[r²SCAN] TaNb in Pm-3m: bulk modulus = 189 GPa